Computed values

According to rev-vdW-DF2//r²SCAN+rVV10, the reaction MoOCl4 → MoOCl4(Cl)* (in which the surface's Si-Cl bond parts, with what it took from the surface in brackets) on α-cristobalite SiO2(101) surface with 4.9 Cl atoms per nm² (slab cell with a surface area of 1.63 nm²) (remark: not checked against measurements) has a reaction energy (from the separated reactants to the adsorbed products) of -0.15 eV. At the HSE06-D3(BJ)//r²SCAN+rVV10 level, Hf(NO3)4 adsorbed on a full inhibitor layer of butanethiol (bound by BuSH + OH* → C4H9S* + H2O; 3.3 per nm²), less one molecule per cell, on OH-terminated amorphous HfO2 (6.7 OH nm⁻²) (slab cell with a surface area of 1.19 nm²) (remark: not checked against measurements; one patch of a glass that a learned potential made) shows a molecular adsorption energy (negative if bound) of -1.63 eV.